Simulation summary

Pd7Au5 in No. 12 was studied in r²SCAN, where its hyperbolic window width equals 0.00 eV and its average interband contribution to Im(ε) in the 800–2500 nm range equals 41.